At the HSE06 ΔSCF level, a Si atom (bonded to 1 H at 1.55 Å, 2 O at 1.71 to 1.73 Å and 2 Si at 2.36 to 2.43 Å; bonded to the added H; 0.3 Å into the Si from the Si/SiO2 interface at the channel's upper face) at interstitial H (charge -1; 0.4 Å into the Si from the Si/SiO2 interface at the channel's upper face) in a stack of HfO2/SiO2 on a (001)-oriented silicon substrate (remark: atoms' shifts narrowly missed their lab check; one small model of the interface; the frozen core made Si's shifts 12% too large in test molecules) shows a defect-induced shift in the Si 2p binding energy of the same atom of -1.18 eV. According to CCSD(T)//ωB97X-D3(BJ), the gas-phase dissociative ionization e⁻ + GeH2(OMe)2 → GeH(OMe)2⁺ + H + 2 e⁻ (remark: not checked against measurements) has a thermochemical threshold at 0 K of 10.55 eV. According to r2SCAN+rVV10, the reaction SiMe3(NMe2) → SiMe3* + NMe2* (SiMe3(NMe2) = (dimethylamino)trimethylsilane) on amorphous MoO3 with 4.1 OH per nm² (a model of molybdenum's native oxide) (1.46 nm² cell) (remark: one patch of a glass that a learned potential made) has a Si-O distance of the bond formed in the reaction, in the product geometry of 1.67 Å and a N-Mo distance of the bond formed in the reaction, in the product geometry of 1.91 Å. According to B2GP-PLYP-D3(BJ)//ωB97X-D3(BJ), gaseous Mo(CO)(NO) (name: carbonyl(nitrosyl)molybdenum) (remark: not checked against measurements; a ground state's spin is unsure; spin-contaminated) has a vertical ionisation energy (VIE) of 7.40 eV and an adiabatic IP of 7.19 eV. According to r2SCAN-D4//ωB97X-D3(BJ), the gas-phase DEA channel WO(OH)2 + e⁻ → WO(OH)⁻ + OH (remark: not checked against measurements; a ground state's spin is unsure) has a thermochemical threshold at 0 K of 4.07 eV. At the DFT (PBEsol) level, the asymmetric 61.9° grain boundary (1 -5 5)/(-7 -1 1) (Σ17) in fcc Ir (remark: not checked against measurements) shows a grain-boundary energy γGB of 1.37 J m-2. At the DFT (r2SCAN) level, a Zn atom (bonded to 4 O; 3.99 Å from the defect) at interstitial H (charge -1; as a hydroxyl; nearest metals Zn at 2.3 Å, Zn at 2.5 Å, In at 2.6 Å, In at 2.6 Å and Ga at 3.0 Å) in amorphous InGaZnO4 (cooled at 3 K/ps) (remark: such values missed their lab check; a learned potential made the glass; it may ionize in a larger cell; metals trap two of the electrons, and in HSE06 such forms are almost never as stable as charge +1) shows a ⁶⁷Zn quadrupolar coupling constant C_Q of -24.3 MHz and a quadrupolar asymmetry parameter ηQ of 0.67. At the hybrid DFT (HSE06) level, Y on W's site in 2H-WS2 (P63/mmc) (remark: not checked against measurements) shows a most positive stable charge state of 0.00 e and a q_min (lowest stable charge state) of -2 e. At the DFT (r2SCAN) level, aluminum on a lattice site neighboring oxygen on a lattice site in diamond (C) (in its lowest form at each charge) shows a charge-state +1 relaxation volume, Fermi level pinned to the valence band edge of 11.0 Å3, a ΔV_rel (q = +1, EF = EC) of 11.8 Å3, a dΔE_f/dε for (001) in-plane biaxial strain (positive in tension), q = +1, εF = 0 at the VBM of -551 meV/%, a minimum ∂E_form/∂ε over orientations, uniaxial tension along [110] with lateral relaxation, charge state +1, Fermi level at Ev of -314 meV/% and a max ∂E_form/∂ε for [110] uniaxial stress, tension positive, maximum taken over orientations, charge state q = +1, εF = VBM of -230 meV/%. At the transition-state theory on rev-vdW-DF2//r2SCAN+rVV10 (no better than guessing on published processes) level, the initial uptake of HfCl4 after the inhibitor acetic acid (100 Pa; a full layer wherever it stays) on NH2/NH-terminated a-Si3N4 (4.3 and 4.3 nm⁻², respectively) versus OH-terminated a-SiO2 (4.1 nm⁻²) (precursor at 10 Pa) (remark: this method missed its lab check on sticking probabilities; first steps on ideal surfaces, not a film's selectivity; one patch of a glass that a learned potential made; the slab has a lower form; this approach missed its lab check on selectivity; uptake on Si3N4 may be too high; uptake on SiO2 may be too low) shows a log10 of the uptake rate ratio of Si3N4 to SiO2 at 150 °C of 5.4. At the r2SCAN ΔSCF level, aluminum-site titanium neighboring a hydrogen interstitial in wurtzite AlN (charge 0, atom: N with 3 Al at 1.87 to 1.92 Å and 1 Ti at 1.94 Å, 1.9 Å from the defect) (remark: such values missed their lab check) shows a N 1s XPS chemical shift relative to the defect-free host of -0.10 eV, a N 1s BE shift due to initial-state effects, relative to the perfect lattice of 0.21 eV and a final-state contribution to the N 1s core-level shift relative to the perfect crystal of -0.31 eV. According to optB88-vdW//r2SCAN+rVV10, the reaction [C6H6N]* + WCl5 → Cl* + [C6H6N]WCl4 at a full inhibitor layer of aniline (bound by aniline + OH* → C6H6N* + H2O; 4.5 per nm²) on non-crystalline Al2O3 with 7.2 surface OH groups per square nanometer (1.11 nm² cell) (remark: not checked against measurements; one patch of a glass that a learned potential made; the slab has a lower form) has a ΔE_rxn (separated reactants → adsorbed products) of -0.87 eV and an E(separated products) − E(separated reactants) of -0.60 eV. According to DFT (PBEsol), perovskite-structured LaErO3 (stress-free, space group Pnma) (remark: not checked against measurements) has an ω_min of the optical phonons at Γ (20-atom cell, nonanalytic term excluded) of 68 1/cm and a frequency of the highest zone-center optical mode (20 atoms per cell, no LO/TO splitting) of 621 1/cm. At the r2SCAN+rVV10 level, SiH4 adsorbed on Si0.5Ge0.5(100)-(2×1), with one H on each dimer atom (coverage 0.82 per nm², intact) (remark: one random arrangement of the alloy) shows an adsorbate charge state from Bader charge analysis (net charge, electron gain negative) of -0.01 e and a vacuum energy level shift on adsorption of -0.01 eV. According to r2SCAN molecular dynamics, one impact of a neutral 6.8 eV Xe atom on bare Pt(111) (incident at 30° from the normal, on a line that passes 0.41 Å from Pt at the top and 0.81 Å from Pt 2.3 Å below the top, slab at 0 K, depths below the host's highest atom, negative above it) (remark: one trajectory, not a mean) has a nearest-neighbor distance dNN of the projectile at 129.6 fs of 2.62 Å, a nearest-neighbor distance dNN of the projectile at 171.6 fs of 3.46 Å, a nearest-neighbor distance dNN of the projectile at 207.6 fs of 3.88 Å, a nearest-neighbor distance dNN of the projectile at 243.6 fs of 4.30 Å and a nearest-neighbor distance dNN of the projectile at 279.6 fs of 4.73 Å. According to r2SCAN+rVV10 on rev-vdW-DF2 geometries, an ordered monolayer of the carboxylic acid C5H10O2 (R-COOH → RCOO* + ½ H2, R = butyl) on clean Ag(111) (5.56 molecules per nm², 2 per cell) (remark: not checked against measurements) has an energy change per molecule on reaction of the gas with the uncoated surface (negative if energy is released) of -0.78 eV and a substrate workfunction (WF) before SAM deposition of 4.53 eV. According to HSE06 on r2SCAN geometries, shear displacement of 1/6[11-2] across the (111) slip plane in BP (F-43m) (in the glide set) (remark: not checked against measurements) has a γ_usf with in-plane atomic positions held fixed and relaxation along the plane normal of 3059 mJ/m² and a GSFE at full slip (normal relaxation only) of 73.3 mJ/m². At the r2SCAN-D4//ωB97X-D3(BJ) level, the gas-phase dissociation BCl2(dmae) → BCl2 + dmae (dmae: 2-dimethylaminoethoxo) (remark: not checked against measurements) shows a ΔE_diss(0 K) of 5.74 eV. According to scalar-relativistic r2SCAN, an isolated pair of neutral He and Zr atoms (lowest electronic state found) has an ε_HOMO(R = 0.7 Å) of -4.16 eV, an ε_HOMO(R = 0.8 Å) of -4.17 eV, an ε_HOMO(R = 0.9 Å) of -4.13 eV, an ε_HOMO(R = 1 Å) of -4.07 eV, an ε_HOMO(R = 1.1 Å) of -2.80 eV and an ε_HOMO(R = 1.2 Å) of -2.89 eV. At the one-shot HSE06 on r2SCAN+rVV10 orbitals and geometries level, a free-standing Hf0.5Zr0.5O2 slab (parent phase: non-polar orthorhombic Pbcn, orientation: (110), cation layers: 6) (indexed on a 5.0 × 5.7 × 5.2 Å cell, Hf and Zr in alternate planes, bare) (remark: not checked against measurements) shows a surface energy γ (mean of both faces) of 1.42 J m-2, a total energy relative to the bulk m-phase (P21/c) of 372.5 meV per cation and a parent bulk phase energy with the monoclinic (P21/c) bulk set to zero of 82.6 meV per cation. At the ωB97X-D3(BJ) level, gaseous MnO2F⁺ (quartet, rearranged, cation of: fluorodioxomanganese) shows a zero-point energy of 0.168 eV. According to ωB97X-D3(BJ), the homogeneous gas reaction in which Al(CH3)3 and AlI3 swap ligands to yield Al(CH3)2I and Al(CH3)I2 has an Al–I internuclear separation for the new bond in the first-listed product of 2.47 Å, a Mayer bond order (MBO) of the newly formed Al–I bond in the first product of 1.13, a Hirshfeld charge of Al in the first product of 0.53 e, an Al-C bond length in the second product (bond formed by the reaction) of 1.93 Å, a Mayer bond order (MBO) of the newly formed Al–C bond in the second product of 1.14 and a Hirshfeld charge on Al in the second product of 0.44 e. According to r2SCAN+rVV10, w-AlN:In with In at 16.7% of cation sites ((0001) film at +2% biaxial strain, one quasi-random Al40In8N48 cell, uniform polarization reversal through the layered hexagonal structure) (remark: not checked against measurements) has a ferroelectric switching barrier of 367.4 meV per formula unit, a ΔE between final and initial polarization states, E_final − E_initial, with dopants kept on their original sites of 0.2 meV per formula unit and a spontaneous polarisation along c, taken as half the switched charge of 121.4 μC/cm². At the HSE06 (relaxed in HSE06) level, interstitial O2 in a-InGaZnO with In:Ga:Zn = 3:2:1 (at a site beside a void where it rests at charge 0 as a triplet O2 molecule, with O bonded to no metal, and O bonded to In at 2.39 Å, Fermi level at the conduction band minimum, against O2 gas) (remark: a learned potential made the glass; not checked against measurements, and a related check on crystals missed; without dispersion; one site in one model) shows a charged-state formation energy (q = 0) of 1.62 eV, a charged-state formation energy (q = -1) of 0.67 eV and a charged-state formation energy (q = -2) of -0.01 eV.